Calculated properties

With r²SCAN + SOC, we obtain for CaYAl₃O₇ (space group Cmm2, orthorhombic) a VB spin splitting of 0.00 meV and a spin-orbit-induced spin splitting in the conduction band of 0.00 meV.

With r²SCAN + SOC, we obtain for Ca₂ScTaO₆ (space group P2₁/m, monoclinic) a VB spin splitting of 0.00 meV, a valence-band spin-splitting coefficient α of 0.00 eV Å, a spin-orbit-induced spin splitting in the conduction band of 0.00 meV and a conduction-band spin-splitting coefficient α of 0.00 eV Å.

With r²SCAN + SOC, we obtain for LiTl₂PaS₄ (space group P2/m, monoclinic) a VB spin splitting of 0.00 meV, a valence-band spin-splitting coefficient α of 0.00 eV Å, a spin-orbit-induced spin splitting in the conduction band of 0.00 meV and a conduction-band spin-splitting coefficient α of 0.00 eV Å.

With r²SCAN + SOC, we obtain for Pb₄MgTiNb₂O₁₂ (space group Pmm2, orthorhombic) a VB spin splitting of 14 meV, a valence-band spin-splitting coefficient α of 0.42 eV Å and a spin-orbit-induced spin splitting in the conduction band of 0.00 meV.